First-principles data

r2SCAN meta-GGA predicts that Al substituting for Co in FeCo2InN [P2/m] (1 in 12) has a substitution energy of 0.5 eV.
r2SCAN meta-GGA gives palladium incorporated on the copper sublattice (Pd(Cu)) (site 1 of 2) in AgCu₆In intermetallic [P-6m2, No. 187] (1 in 18) (remark: doubtful) a substitution energy of -0.6 eV.
HSE06 hybrid DFT gives tin incorporated on the gallium sublattice (Sn(Ga)) in NaGaGeO₄ [I-4, No. 82] (1 in 5) (remark: doubtful: it includes the strain energy of another functional's geometry) a substitution energy of 3.0 eV.
DFT (PBEsol) predicts that Cu substituting for Mg in karrooite (MgTi2O5) [Cmcm] (1 in 6) has a substitution energy of 5.3 eV.
rVV10 gives antimony incorporated on the selenium sublattice (Sb(Se)) (site 1 of 9) in ordered HfSe₁.₈Te₀.₂ [P3m1, No. 156] (1 in 27) a substitution energy of 2.5 eV.
r2SCAN+rVV10 gives silicon incorporated on the carbon sublattice (Si(C)) in scandium ruthenium silver carbide Sc₂RuAgC [P4/mmm, No. 123] (1 in 6) a substitution energy of 3.1 eV.
DFT-LDA predicts that aluminum incorporated on the cadmium sublattice (Al(Cd)) (site 3 of 6) in Cd₆ZnSTe₆ [P1, No. 1] (1 in 12) (remark: doubtful: it includes the strain energy of another functional's geometry) has a substitution energy of 0.6 eV.
SevenNet-0 (machine-learned potential) gives gallium incorporated on the manganese sublattice (Ga(Mn)) (7-fold site) in manganese(II) selenide [Pmm2, No. 25] (1 in 12) (remark: doubtful: the cells may differ in a second way, such as a distortion that only some of them made, so their differences needn't come from the stated change) a substitution energy of -0.4 eV.